Simulation summary

With PBEsol ΔSCF on r2SCAN+rVV10 geometries, we obtain for a surface Ru atom (bonded to 9 Ru, and to Cl of the adsorbate; 1.2 Å below the adsorbate-free surface's top heavy atom; one of 3 alike) beside reacted MoOCl4 (split into Cl3MoO (on O and Ru) and Cl (on Ru)) on Ru(0001), with a quarter layer of O in hcp hollows (2×2) (coverage 0.99 per nm²) (remark: its lab check passed, but had no case like this; other products may be lower) a binding energy of the Ru 3d5/2 photoemission line (zero at the Fermi level, calibrated using one measured line) of 279.73 eV and a Ru 3d5/2 CLS relative to the substrate component of -0.26 eV.

Calculations on a surface Ru atom (bonded to 6 Al and 4 Ru, and to O of the adsorbate; level with the adsorbate-free surface's top heavy atom) beside intact adsorbed Ti(OMe)4 on bare RuAl (110) substrate (adsorbed at an areal density of 1.00/nm²) with RPBE ΔSCF on r2SCAN+rVV10 geometries (remark: its lab check passed, but had no case like this; its calibration, in a metal, may not carry over) yield a binding energy of the Ru 3d5/2 photoemission line (zero at the Fermi level, calibrated using one measured line) of 278.87 eV.